DFT-LDA predicts that ScRuRhGa in F-43m, #216 has a C44 of 84.70 GPa, a Hill-averaged Poisson ratio of 0.320, a longitudinal sound speed in the polycrystalline material of 5.769 km s⁻¹, a polycrystalline shear wave velocity of 2.969 km s⁻¹ and a Debye temperature derived from elastic moduli of 409.3 K.
PET-OMat-S (machine-learned potential) gives Sc3Bi2 in R-3m, #166 a C44 of 30.84 GPa, a Hill-averaged Poisson ratio of 0.296, a longitudinal sound speed in the polycrystalline material of 3.460 km s⁻¹, a polycrystalline shear wave velocity of 1.861 km s⁻¹ and a Debye temperature derived from elastic moduli of 205.6 K.
GGA-PBEsol gives ZnAg2SiTe4 in I-42m a C44 of 23.09 GPa, a Hill-averaged Poisson ratio of 0.351, a longitudinal sound speed in the polycrystalline material of 3.516 km s⁻¹, a polycrystalline shear wave velocity of 1.684 km s⁻¹ and a Debye temperature derived from elastic moduli of 183.4 K.
SevenNet-0 (machine-learned potential) gives BaTlO6I in P312 a C44 of 28.69 GPa, a Hill-averaged Poisson ratio of 0.330, a longitudinal sound speed in the polycrystalline material of 4.234 km s⁻¹, a polycrystalline shear wave velocity of 2.133 km s⁻¹ and a Debye temperature derived from elastic moduli of 275.7 K.
PET-MAD-S 1.6 (machine-learned potential) gives Zr4HfRu in P4/mmm, #123 a C44 of 58.19 GPa, a Hill-averaged Poisson ratio of 0.287, a longitudinal sound speed in the polycrystalline material of 4.226 km s⁻¹, a polycrystalline shear wave velocity of 2.308 km s⁻¹ and a Debye temperature derived from elastic moduli of 276.7 K.
MACE-MPA-0 (machine-learned potential) predicts that Rh2ZnSi in P4/mmm, #123 has a C44 of 77.95 GPa, a Hill-averaged Poisson ratio of 0.337, a longitudinal sound speed in the polycrystalline material of 5.499 km s⁻¹, a polycrystalline shear wave velocity of 2.728 km s⁻¹ and a Debye temperature derived from elastic moduli of 385.1 K.
PET-OMat-S (machine-learned potential) gives AcTlSe2 in R-3m, #166 a C44 of 18.40 GPa, a Hill-averaged Poisson ratio of 0.277, a longitudinal sound speed in the polycrystalline material of 2.826 km s⁻¹, a polycrystalline shear wave velocity of 1.569 km s⁻¹ and a Debye temperature derived from elastic moduli of 159.1 K.
EAM (force field) gives AgCu3Pt2 in P3m1, #156 a C44 of 38.35 GPa, a Hill-averaged Poisson ratio of 0.358, a longitudinal sound speed in the polycrystalline material of 3.808 km s⁻¹, a polycrystalline shear wave velocity of 1.792 km s⁻¹ and a Debye temperature derived from elastic moduli of 252.4 K.
SevenNet-l3i5 (machine-learned potential) gives Ag2CdSiTe4 in I-42m, #121 a C44 of 14.51 GPa, a Hill-averaged Poisson ratio of 0.354, a longitudinal sound speed in the polycrystalline material of 3.019 km s⁻¹, a polycrystalline shear wave velocity of 1.437 km s⁻¹ and a Debye temperature derived from elastic moduli of 150.8 K.
GGA-PBEsol gives Pd5AgS in P4/mmm, #123 a C44 of 37.93 GPa, a Hill-averaged Poisson ratio of 0.373, a longitudinal sound speed in the polycrystalline material of 4.734 km s⁻¹, a polycrystalline shear wave velocity of 2.131 km s⁻¹ and a Debye temperature derived from elastic moduli of 290.0 K.
PET-MAD-S 1.6 (machine-learned potential) predicts that Ga2B2P3Sb in R3m, #160 has a C44 of 58.67 GPa, a Hill-averaged Poisson ratio of 0.221, a HV (empirical estimate) of 10.51 GPa, a longitudinal sound speed in the polycrystalline material of 6.592 km s⁻¹, a polycrystalline shear wave velocity of 3.945 km s⁻¹ and a Debye temperature derived from elastic moduli of 501.1 K.
PET-MAD-S 1.6 (machine-learned potential) predicts that PtPd2Al in P4/mmm, #123 has a C44 of 96.69 GPa, a Hill-averaged Poisson ratio of 0.319, a longitudinal sound speed in the polycrystalline material of 4.758 km s⁻¹, a polycrystalline shear wave velocity of 2.453 km s⁻¹ and a Debye temperature derived from elastic moduli of 334.4 K.
PET-OMat-S (machine-learned potential) predicts that WMoTiC3 in P-6, #174 has a C44 of 137.9 GPa, a Hill-averaged Poisson ratio of 0.266, a longitudinal sound speed in the polycrystalline material of 7.356 km s⁻¹, a polycrystalline shear wave velocity of 4.154 km s⁻¹ and a Debye temperature derived from elastic moduli of 628.5 K.
MACE-MPA-0 (machine-learned potential) predicts that Ge3Pb3C2 in R3m, #160 has a C44 of 6.14 GPa and a Hill-averaged Poisson ratio of 0.365.
SevenNet-0 (machine-learned potential) predicts that Y5Ga in P4/mmm, #123 has a C44 of 5.01 GPa, a Hill-averaged Poisson ratio of 0.431, a longitudinal sound speed in the polycrystalline material of 3.320 km s⁻¹, a polycrystalline shear wave velocity of 1.154 km s⁻¹ and a Debye temperature derived from elastic moduli of 126.1 K.
SevenNet-l3i5 (machine-learned potential) gives SrAg2Zn2 in I4/mmm, #139 (remark: doubtful: it relaxed to a cell whose proportions differ from the given one's by over 8%) a C44 of 19.19 GPa, a Hill-averaged Poisson ratio of 0.391, a longitudinal sound speed in the polycrystalline material of 3.308 km s⁻¹, a polycrystalline shear wave velocity of 1.397 km s⁻¹ and a Debye temperature derived from elastic moduli of 167.5 K.